alpha-alumina [R-3c, #167], molybdenum-on-aluminum substitution, charge +1, spin 1, about C1 symmetry, nucleus: Al with 6 O at 1.82 to 2.01 Å, 2.87 Å from the atom with the most spin; HSE06 hybrid DFT (remark: the isotropic part lacks core polarization); ²⁷Al isotropic hyperfine coupling constant 6.03 MHz; ²⁷Al dipolar hyperfine coupling b (A_∥ = a_iso + 2b) 0.81 MHz
AlN (aluminum nitride), hafnium-on-aluminum substitution, charge -1, spin 1, about Cs symmetry, nucleus: Al with 4 N at 1.87 to 1.90 Å, 3.07 Å from the atom with the most spin; PBEsol on HSE06 geometries (remark: the ground state is unsure; the isotropic part lacks core polarization); ²⁷Al isotropic hyperfine coupling constant 20.0 MHz; ²⁷Al dipolar hyperfine coupling b (A_∥ = a_iso + 2b) -0.25 MHz
rutile germanium dioxide [P4₂/mnm, #136], aluminum-on-germanium substitution neighboring a gallium-on-germanium substitution, charge -1, spin 1/2, about Cs symmetry, nucleus: Al with 6 O at 1.84 to 1.98 Å, part of the defect, 1.98 Å from the atom with the most spin; DD-PBE0 on HSE06 geometries (remark: the isotropic part lacks core polarization); ²⁷Al isotropic hyperfine coupling constant -13.7 MHz; ²⁷Al dipolar hyperfine coupling b (A_∥ = a_iso + 2b) 1.02 MHz
GaN (gallium nitride), aluminum-on-gallium substitution neighboring a calcium-on-gallium substitution, charge +1, spin 1, about C1 symmetry, nucleus: Al with 4 N at 1.85 to 1.91 Å, part of the defect, 4.0 Å from the atom with the most spin; HSE06 hybrid DFT (remark: the isotropic part lacks core polarization); ²⁷Al isotropic hyperfine coupling constant -1.01 MHz; ²⁷Al dipolar hyperfine coupling b (A_∥ = a_iso + 2b) 0.19 MHz
zircon-type hafnium silicate, aluminum-on-silicon substitution neighboring a fluorine-on-oxygen substitution, charge +1, spin 1/2, about C1 symmetry, nucleus: Al with 3 O at 1.68 to 1.79 Å and 1 F at 1.73 Å, part of the defect, 1.79 Å from the atom with the most spin; HSE06 hybrid DFT (remark: the isotropic part lacks core polarization); ²⁷Al isotropic hyperfine coupling constant -23.2 MHz; ²⁷Al dipolar hyperfine coupling b (A_∥ = a_iso + 2b) 1.40 MHz
HfZrO₄ (HZO) [Pc, #7], aluminum-on-zirconium substitution neighboring a tantalum-on-hafnium substitution, polar orthorhombic phase, Hf and Zr in alternate (001) planes, charge -1, spin 1/2, about C1 symmetry, nucleus: Al with 5 O at 1.82 to 2.06 Å, part of the defect, 3.86 Å from the atom with the most spin; r2SCAN on HSE06 geometries (remark: the isotropic part lacks core polarization); ²⁷Al isotropic hyperfine coupling constant 0.14 MHz; ²⁷Al dipolar hyperfine coupling b (A_∥ = a_iso + 2b) 0.29 MHz